First-principles data

formula  system  method  remark  core-level C 1s binding-energy shift (relative to C bonded to 2 H, N and C in gaseous EtNH2) [eV]  initial-state part of the C 1s shift (relative to C bonded to 2 H, N and C in gaseous EtNH2) [eV]  final-state (screening) part of the C 1s shift (relative to C bonded to 2 H, N and C in gaseous EtNH2) [eV]
amorphous Al$_{2}$O$_{3}$ bearing 7.2 OH groups per square nanometer  C atom (bonded to 2 H, N and C) of intact adsorbed EtNH2, at a coverage of 0.90/nm²  r2SCAN ΔSCF on r2SCAN+rVV10 geometries  not checked against measurements; one small patch, and a learned potential made the glass; the surface is metastable, as it has a lower form  0.20  1.22  -1.02